First-principles data

crystal  symmetry  method  wavelength (dip in reflectance) [nm]  reflectance (dip in reflectance) [%]
Zn6AuPt  R-3m, no. 166  r²SCAN  460  61